Mg4Mn5O18Te3 [P-1], (-111) surface plane
functional: r2SCAN meta-GGA
remark: may be polar
surface formation energy: 0.90 J m-2

MnNb36Si23 [Pmm2], (101) surface plane
functional: r2SCAN meta-GGA
surface formation energy: 2.42 J m-2